First-principles data

Tetrakis(dimethylamido)hafnium adsorbed on a full inhibitor layer of aniline (bound by aniline → C6H6N* + ½ H2; 2.7 per nm²), less one molecule per cell, on bare W(110) surface (1.48 nm² of surface per supercell) was studied in rev-vdW-DF2//r²SCAN+rVV10 (remark: not checked against measurements), where its adsorption energy for molecular (undissociated) adsorption, negative if favorable equals -0.88 eV.

Within HSE06-D3(BJ)//r²SCAN+rVV10, the reaction Hf(NO3)4 → Hf(NO3)3* + NO3* at a full inhibitor layer of (dimethylamino)trimethylsilane (bound by SiMe3(NMe2) + H* → SiC3H9* + C2H7N; 2.5 per nm²), less one molecule per cell, on a-HfO<sub>2</sub> with an OH site density of 6.7 sites/nm² (1.19 nm² of surface per supercell) (remark: not checked against measurements; one patch of a glass that a learned potential made) is found to have a ΔE‡ relative to the separated reactants of -1.70 eV, an activation energy E<sub>a</sub> referenced to the adsorbed state of 0.32 eV, a ΔE<sub>TS</sub>, inhibited minus uninhibited surface, each at its best site of 0.59 eV and an energy of the adsorbed products relative to the separated reactants of -2.02 eV.

Within transition-state theory on optB88-vdW//r²SCAN+rVV10, the reaction [C2H6N]* + Ru(cymene)(chd) → [C2H6N]Ru(cymene)* + chd (Ru(cymene)(chd) = (1,3-cyclohexadiene)(p-cymene)ruthenium) at a full inhibitor layer of bis(dimethylamino)dimethylsilane (bound by SiMe2(NMe2)2 → SiC4H12N* + C2H6N*; 1.1 per nm²), less one molecule per cell, on TiN(100) (clean surface) (surface cell area 1.78 nm², p = 10 Pa) (remark: not checked against measurements; from a constrained structure, not a true saddle; its electronic state is in doubt; the final products' energy is unknown; with estimated vibrations) is found to have a base-10 logarithm of the per-site net rate in s⁻¹ at 150 °C, assuming no competing reactions of -33.6, a base-10 logarithm of the per-site net rate in s⁻¹ at 250 °C, assuming no competing reactions of -26.4 and a base-10 logarithm of the per-site net rate in s⁻¹ at 350 °C, assuming no competing reactions of -22.5.

The reaction Hf(NMe2)4 → C8H23HfN4* + H* (by C-H scission; Hf(NMe2)4 = tetrakis(dimethylamido)hafnium) at a full inhibitor layer of aniline (bound by aniline → C6H6N* + ½ H2; 3.9 per nm²) on bare Cu(100) surface (surface cell area 1.01 nm², p = 10 Pa) was studied in transition-state theory on rev-vdW-DF2//r²SCAN+rVV10 (remark: not checked against measurements; assumes that the H is carried off; with estimated vibrations), where its base-10 logarithm of the per-site net rate in s⁻¹ at 150 °C, assuming no competing reactions equals -20.7, its base-10 logarithm of the per-site net rate in s⁻¹ at 250 °C, assuming no competing reactions equals -17.8 and its base-10 logarithm of the per-site net rate in s⁻¹ at 350 °C, assuming no competing reactions equals -15.8.

The reaction Hf(NMe2)4 → Hf(NMe2)3* + NMe2* (Hf(NMe2)4 = tetrakis(dimethylamido)hafnium) on bare Ru(10-10) surface (0.92 nm² of surface per supercell) was studied in r²SCAN+rVV10 (remark: crowded by its periodic images; r2SCAN+rVV10's magnetism here may be an artefact), where its d<sub>TS</sub>(Hf–N) of the bond cleaved in the reaction equals 3.43 Å and its lower limit on the imaginary-mode wavenumber at the TS equals 98 cm-1.

Trimethylgallium adsorbed on a full inhibitor layer of (dimethylamino)trimethylsilane (bound by SiMe3(NMe2) + H* → SiC3H9* + C2H7N; 2.8 per nm²), less one molecule per cell, on amorphous SiO2 with 4.1 OH per nm² (1.45 nm² cell) was studied in transition-state theory on ωB97M-V//r²SCAN+rVV10 (remark: not checked against measurements; one patch of a glass that a learned potential made; the slab has a lower form; with estimated vibrations), where its base-10 logarithm of the rate constant for desorption of the intact molecule in s⁻¹ at 150 °C equals 11.5 and its base-10 logarithm of the rate constant for desorption of the intact molecule in s⁻¹ at 250 °C equals 13.0.

Within ωB97M-V//r²SCAN+rVV10, the reaction [C6H6N]* + HfCl4 → Cl* + [C6H6N]HfCl3 at a full inhibitor layer of aniline (bound by aniline + OH* → C6H6N* + H2O; 3.3 per nm²) on hydroxylated hexagonal La2O3(0001), with 10.0 OH per nm² (1.20 nm² cell) (remark: not checked against measurements; other bonds change too; the slab has a lower form; the surface has many forms, and lower ones may exist) is found to have a ΔE, separated reactants → separated products of 0.17 eV.

Within r²SCAN+rVV10, the reaction O-H* + GaCl3 → O-GaCl2* + HCl at a full inhibitor layer of aniline (bound by aniline + OH* → C6H6N* + H2O; 4.5 per nm²) on amorphous Al2O3 with 7.2 OH per nm² (1.11 nm² cell) (remark: not checked against measurements; one patch of a glass that a learned potential made; the slab has a lower form) is found to have an energy of the adsorbed products relative to the separated reactants of -0.02 eV and a ΔE, separated reactants → separated products of -0.44 eV.